Computed values

With PET-OMat-S (machine-learned potential), we obtain for CoFeInZr (F-43m) a softest optical mode frequency at q = 0 (negative if unstable) of 190.0 cm-1.
With PET-OMat-S (machine-learned potential), we obtain for Co3NbW (Cc) a softest optical mode frequency at q = 0 (negative if unstable) of 70.74 cm-1.
With PBEsol, we obtain for inverse Heusler CoFe2Ge a softest optical mode frequency at q = 0 (negative if unstable) of 216.9 cm-1.
With MACE-MPA-0 (machine-learned potential), we obtain for GeKRhS4 (Imma) a softest optical mode frequency at q = 0 (negative if unstable) of -112.4 cm-1.